First-principles data

| Formula | Space group | System | Method | Remark | Result |
|---|---|---|---|---|---|
| La$_2$FeAlC | No. 123 | - | rMS-RPBEl | - | net magnetization 0.15 Bohr magnetons per atom |
| stannite Cu$_2$ZnGeSe$_4$ | - | - | MS1 | - | theoretical ε(lowest unoccupied) − ε(highest occupied) 0.000 eV |
| ScPdAg | I4mm | (110) surface, 9.7 Å film | r2SCAN meta-GGA | - | avg. NN distance r$_{NN}$ 2.720 Å; distance between the top and bottom atomic planes of the slab 7.272 Å; shortest interatomic contact 2.641 Å |
| calcium manganese chloride CaMnCl4 | #10 | - | optB86b-vdW+U | - | net magnetization 0.83 Bohr magnetons per atom |
| (11$\bar{2}$0)-oriented CdS surface | No. 160 | film thickness 6.2 Å | r2SCAN meta-GGA | - | surface energy 0.47 J/m^2 |
| LaRuNiGa2 | P4/nmm | - | MS-PBEl | doubtful: it includes the strain energy of another functional's geometry | formation energy -0.51 eV/atom |
| Y$_8$GaGe$_3$Te$_4$ | No. 166 | neutral germanium on the tellurium site (Ge$_\text{Te}$) (site 1 of 2), 32-atom cell, μ$_i$ = μ$_i$(pure element) | r2SCAN meta-GGA | - | formation enthalpy 2.26 eV |
| SnGe$_{11}$ | No. 21 | lead substituting for tin (Pb$_\text{Sn}$), 1 out of 4 | DFT (PBEsol) | - | density of states within about 0.4 eV of the Fermi energy 0.060 states/eV per atom |
| IrPdSi | No. 216 | neutral iridium on the silicon site (Ir$_\text{Si}$), 48-atom host supercell | r2SCAN+D3(BJ) | - | density of states within about 0.4 eV of the Fermi energy 0.401 states/eV per atom |
| Cu2GeS2Se | Imm2 | Sn substituting for Ge, 1 in 5 | r2SCAN+D3(BJ)-ATM | - | density of states within about 0.4 eV of the Fermi energy 0.077 states/eV per atom |
| In$_4$GaP$_2$As$_3$ | No. 1 | neutral vacant phosphorus site (Va$_\text{P}$) (next to 1 Ga and 3 In), 30-atom cell, μ$_i$ = μ$_i$(pure element) | PET-OMat-S (machine-learned potential) | - | formation enthalpy 2.28 eV |
| O1-NiO2 | P-3m1 | - | r2SCAN+rVV10 | - | theoretical maximum gap around the Fermi energy 1.266 eV; theoretical ε(lowest unoccupied) − ε(highest occupied) 1.266 eV |
| La6GeSe5 | C2/m | (010) surface, 6.4 Å film | PET-OMAD-S (machine-learned potential) | - | surface energy 0.73 J/m^2 |
| (001)-oriented TaPt$_2$ surface | No. 63 | film thickness 9.5 Å | HSE06 hybrid DFT | doubtful: it includes the strain energy of another functional's geometry | surface energy 2.06 J/m^2 |
| InAl$_2$P$_3$ | No. 156 | neutral vacant aluminum site (Va$_\text{Al}$) (site 1 of 4), 48-atom host supercell | DSH | doubtful: the moment doesn't fit the electron count, so bands are partly filled on this k-mesh | theoretical maximum gap around the Fermi energy 0.759 eV; theoretical ε(lowest unoccupied) − ε(highest occupied) 0.000 eV; net magnetic moment of the simulation cell (spin only) 2 Bohr magnetons; largest atomic spin magnetic moment 0.293 Bohr magnetons |
| PtZn$_3$ | No. 221 | neutral hydrogen interstitial (H$_\text{i}$), 32-atom host supercell | r2SCAN meta-GGA | - | maximum atomic displacement in the host lattice 0.074 Å |